Task: estimate the LAK on r2SCAN geometries result for an O atom (bonded to 2 In, 1 Ga and 1 Zn at 1.92 to 2.28 Å) in amorphous InGaZnO4 quenched at 270 K/ps (pristine structure from quench run 8) (remark: such values missed their lab check; a learned potential made the glass).
Answer: ¹⁷O quadrupole coupling C_Q (eQV_zz/h) 2.97 MHz